Calculated properties

interstitial H near the interface between nitrided SiO2 and the (11-20) face of 4H-SiC, 4.9 Å into the amorphous SiO2 from interface 2, bonded to 1 O at charge +1, bonded to 1 Si at charge -1 | HSE06 (remark: one site in one model; its depth differs with its charge) | total spin magnetization in charge state -1 0.00 Bohr magnetons | length of the shortest bond formed by the H atom, with Si, charge state -1 1.518 Å | intrinsic atomic orbital (IAO) partial charge of H in charge state -1 -0.29 e
near-interface Ga dangling bond (3 × N back bonds) with SH added, SiO2 on polar Al0.25Ga0.75N faces, 0.6 Å into the Al0.25Ga0.75N from interface 1, the metal face, (0001), of Al0.25Ga0.75N against SiO2 | HSE06 (remark: one site in one model; the passivant also bonds to other atoms; the passivant doesn't stay bonded at the defect; the defect moves or rebonds away from this site; its depth differs with its charge) | total spin magnetization in charge state +1 1 Bohr magnetons | highest Hirshfeld atomic spin density, on S, q = +1 0.56 Bohr magnetons